We ran GGA-PBEsol on V$_2$CO (P6$_3$/mmc) and found that its volume is 9.0 Å³/atom.
We ran HSE06 on Rb2PdH6 (Fm-3m) and found that its volume is 17.5 Å³/atom.
When Ni$_7$Cu$_3$ (C2/m) is calculated with MACE-MPA-0 (machine-learned potential), the volume is 11.2 Å³/atom.
When ordered Sr$_{0.5}$Ca$_{0.5}$Ag$_2$GeS$_4$ (P222) is calculated with PET-OMAD-S (machine-learned potential), the volume is 21.3 Å³/atom.